- Fe$_{2}$YBSi in #107, neutral vacant Fe site (Vac$_{\mathrm{Fe}}$), 25-atom simulation cell: HSE12s electronic density of states near the Fermi level (within about 0.4 eV) 0.295 states/eV per atom, electron spin polarization in an energy window around E$_{F}$ 10.30 %, total spin moment m$_{s}$ of the cell 27 μB, max. atomic spin moment m$_{s}$ 3.294 μB
- Ni$_{4}$Ti$_{5}$P$_{4}$ in #2, neutral vacant Ti site (Vac$_{\mathrm{Ti}}$) (11-fold site), 26-atom simulation cell: BEEF-vdW electronic density of states near the Fermi level (within about 0.4 eV) 0.730 states/eV per atom
- RhCo$_{2}$Nb$_{3}$ in #8: DFT (PBEsol) electronic density of states near the Fermi level (within about 0.4 eV) 1.073 states/eV per atom, enthalpy of mixing ΔH$_{mix}$ from the P2/m end members NbRh and NbCo 20.13 meV atom⁻¹
- Sr4Cu3Ga in Pmm2, neutral Sr vacancy (next to 7 Cu and 6 Sr), 32-atom cell: r2SCAN+SOC electronic density of states near the Fermi level (within about 0.4 eV) 0.634 states/eV per atom
- Heusler SnRu$_{2}$Zr, neutral vacant Sn site (Vac$_{\mathrm{Sn}}$), 32-atom simulation cell: HSE06 hybrid DFT electronic density of states near the Fermi level (within about 0.4 eV) 0.370 states/eV per atom
- Ti4TaAl5 in P4/mmm: r2SCAN meta-GGA electronic density of states near the Fermi level (within about 0.4 eV) 0.734 states/eV per atom
- Zn$_{2}$RuSc$_{2}$ in #139, Mg on the Zn site (Mg$_{\mathrm{Zn}}$), substitution level 1/10: HSE06 hybrid DFT electronic density of states near the Fermi level (within about 0.4 eV) 0.263 states/eV per atom
- AlGa$_{4}$Au$_{3}$Ca$_{2}$ in #115: WC electronic density of states near the Fermi level (within about 0.4 eV) 0.405 states/eV per atom
- D022 Al$_{3}$V, Zn on the Al site (Zn$_{\mathrm{Al}}$) (site 2 of 2), substitution level 1/27: DFT-LDA electronic density of states near the Fermi level (within about 0.4 eV) 0.334 states/eV per atom
- Zn$_{4}$IrSc$_{5}$ in #123, Lu on the Sc site (Lu$_{\mathrm{Sc}}$) (site 1 of 3), substitution level 1/20: DFT (PBEsol) electronic density of states near the Fermi level (within about 0.4 eV) 0.734 states/eV per atom
- Nb$_{2}$WTi$_{2}$C$_{5}$ in #160, neutral vacant C site (Vac$_{\mathrm{C}}$) (next to 6 Nb), 40-atom simulation cell: HSE06 hybrid DFT electronic density of states near the Fermi level (within about 0.4 eV) 0.241 states/eV per atom
- AuPd$_{2}$Mn in #123, Mg on the Mn site (Mg$_{\mathrm{Mn}}$), dopant: Mg, 12.5%: DFT (PBEsol) electronic density of states near the Fermi level (within about 0.4 eV) 0.511 states/eV per atom, electron spin polarization in an energy window around E$_{F}$ 14.47 %, total spin moment m$_{s}$ of the cell 30.01 μB, max. atomic spin moment m$_{s}$ 3.982 μB
- HfZrCSb in P63mc, neutral Sb interstitial, 32-atom cell: rMGGAC electronic density of states near the Fermi level (within about 0.4 eV) 0.396 states/eV per atom
- AlRh$_{3}$La$_{2}$ in #166: vdW-DF-cx electronic density of states near the Fermi level (within about 0.4 eV) 0.443 states/eV per atom
- ScYSb$_{2}$ in #166, Hf on the Y site (Hf$_{\mathrm{Y}}$), substitution level 1/7: r2SCAN+SOC electronic density of states near the Fermi level (within about 0.4 eV) 0.184 states/eV per atom
- L12 TaCo3 in Pm-3m, Sb substituting for Ta, 12.5% Sb: HSE06 hybrid DFT electronic density of states near the Fermi level (within about 0.4 eV) 0.343 states/eV per atom
- W$_{4}$TaGe$_{2}$Si$_{8}$ in #139: AM05 electronic density of states near the Fermi level (within about 0.4 eV) 0.190 states/eV per atom
- Hf$_{3}$N in #182, Sn on the Hf site (Sn$_{\mathrm{Hf}}$), substitution level 1/18: r2SCAN meta-GGA electronic density of states near the Fermi level (within about 0.4 eV) 0.460 states/eV per atom
- NiFeCaSi$_{2}$ in #119, Mo on the Fe site (Mo$_{\mathrm{Fe}}$), substitution level 1/5: mBEEF electronic density of states near the Fermi level (within about 0.4 eV) 0.465 states/eV per atom
- Al$_{8}$Cu$_{3}$Ru in #221: rev-vdW-DF2 electronic density of states near the Fermi level (within about 0.4 eV) 0.417 states/eV per atom
- Al$_{2}$W$_{3}$Nb$_{3}$ in #155: SCAN electronic density of states near the Fermi level (within about 0.4 eV) 0.928 states/eV per atom
- PdCoFe$_{2}$ in #123: mBEEF electronic density of states near the Fermi level (within about 0.4 eV) 0.580 states/eV per atom, electron spin polarization in an energy window around E$_{F}$ -58.08 %, max. atomic spin moment m$_{s}$ 3.230 μB
- V$_{2}$TiN in #129, Zr on the Ti site (Zr$_{\mathrm{Ti}}$), substitution level 1/8: DFT (PBEsol) electronic density of states near the Fermi level (within about 0.4 eV) 0.799 states/eV per atom
- ZrSc$_{3}$Ge$_{2}$C$_{2}$ in #156, Hf on the Zr site (Hf$_{\mathrm{Zr}}$), substitution level 1/4: r2SCAN+SOC electronic density of states near the Fermi level (within about 0.4 eV) 0.263 states/eV per atom